Calculated properties

Within transition-state theory on optB88-vdW//r2SCAN+rVV10, the reaction [C2H3O2]* + Ru(dmbd)(CO)3 → [C2H3O2]Ru(dmbd)(CO)2* + CO (Ru(dmbd)(CO)3 = tricarbonyl(2,3-dimethylbutadiene)ruthenium) at a full inhibitor layer of acetic acid (bound by AcOH + OH* → C2H3O2* + H2O; 3.4 per nm²) on amorphous SiO2 surface with an OH density of 4.1 nm⁻² (lateral cell area 1.45 nm², under 10 Pa of gas) (remark: not checked against measurements; an unconfirmed saddle; one patch of a glass that a learned potential made; the slab has a lower form; with estimated vibrations) is found to have a log10 of the net rate per site in s⁻¹ at 150 °C, ignoring competing reactions of -8.9, a log10 of the net rate per site in s⁻¹ at 250 °C, ignoring competing reactions of -7.3 and a log10 of the net rate per site in s⁻¹ at 350 °C, ignoring competing reactions of -6.2.
Within transition-state theory on optB88-vdW//r2SCAN+rVV10, the reaction N-H* + HfCp(NMe2)3 → N-Hf(C5H5)(NMe2)2* + HNMe2 (HfCp(NMe2)3 = (cyclopentadienyl)tris(dimethylamido)hafnium) at a full inhibitor layer of butylamine (bound by BuNH2 → C4H11N*; 1.7 per nm²), less one molecule per cell, on NH2/NH-terminated amorphous Si3N4 (4.3 NH2/nm², 4.3 NH/nm²) (lateral cell area 1.16 nm², under 10 Pa of gas) (remark: not checked against measurements; a spectator ligand has slipped on or left its metal; its edge-sharing tetrahedra may be unusually reactive; one patch of a glass that a learned potential made; the slab has a lower form; with estimated vibrations) is found to have a log10 of the net rate per site in s⁻¹ at 150 °C, ignoring competing reactions of -1.4, a log10 of the net rate per site in s⁻¹ at 250 °C, ignoring competing reactions of -1.2 and a log10 of the net rate per site in s⁻¹ at 350 °C, ignoring competing reactions of -1.8.